Crystal & Symmetry & Case & expt. & Method & Remark & Formation energy from the elements [eV atom⁻¹] \\
\hline
Hf4TaVNb2N8 & Fmm2 & - & - & MACE-MPA-0 (machine-learned potential) & - & -1.4 \\
modderite (cobalt arsenide) & - & - & formation enthalpy -40.6 kJ/mol (298.15 K) & PBE & - & -0.3 \\
CdZrCSe & P3m1 & - & - & PBE & - & 0.0 \\
Cd4ZnSe3S2 & Cm & - & - & PBE & doubtful: it includes the strain energy of another functional's geometry & -0.6 \\
ordered NbBr1.5Cl2.5 & P1 & - & - & PBE+D3(BJ) & - & -1.3 \\
CuPt-ordered GaAlAs2 & R3m & - & - & LDA & doubtful: it includes the strain energy of another functional's geometry & -0.4 \\
MgZn2HgTe4 & I-42m & - & - & PBE & doubtful: it includes the strain energy of another functional's geometry & -0.5 \\
AlZr & P-6m2 & - & AlZr (Cmcm): formation enthalpy -85 kJ/mol & SevenNet-0 (machine-learned potential) & - & -0.3 \\
TlInGeCl3I3 & R3m & - & - & r2SCAN & doubtful: it includes the strain energy of another functional's geometry & -0.8 \\
Pt2Ni2Ga3Al3 & Pm & - & - & PET-OMat-S (machine-learned potential) & - & -0.6 \\
ThAlPt2 & Cmcm & - & - & r2SCAN & - & -1.1 \\
sodium tellurite & P-3 & - & Na2TeO3 (P21/c): formation enthalpy -1003 kJ/mol & r2SCAN & - & -1.6 \\
Zn3Al2Si3N8 & Pm & - & - & PBE+D3 & doubtful: it includes the strain energy of another functional's geometry & -0.9 \\
MoPtS3Se & Pm & - & - & LDA & doubtful: it includes the strain energy of another functional's geometry & -0.5 \\
Sb2Te3 & - & sheet & - & PBEsol & - & 0.0 \\
In4GaSb3As2 & Cm & - & - & PBE & doubtful: it includes the strain energy of another functional's geometry & -0.1 \\
Ga3AsSb2 & P3m1 & - & - & PBE & doubtful: it includes the strain energy of another functional's geometry & -0.2 \\
NaH2OCl & Cmcm & - & - & r2SCAN & - & -1.5 \\
ordered BeSe0.25S0.75 & P-43m & - & - & PBE & - & -1.0 \\
NiPtO4 & P2/m & two-dimensional structure, layer number N = 1 & - & PBE & doubtful: it includes the strain energy of another functional's geometry & -0.6 \\
trigonal magnesium bismuthide & - & - & formation enthalpy -155 kJ/mol (La2O3 type (D5_2), 298 K) & r2SCAN & - & -0.3 \\
LiTa2S4 & P-3m1 & - & - & LDA & doubtful: it includes the strain energy of another functional's geometry & -1.4 \\
W2Re2S4Te3Se & Pm & - & - & PET-OMat-S (machine-learned potential) & doubtful: it includes the strain energy of another functional's geometry & -0.3 \\
Fe6CoPdNi2 & P4mm & - & - & LDA & doubtful: it includes the strain energy of another functional's geometry & 0.1 \\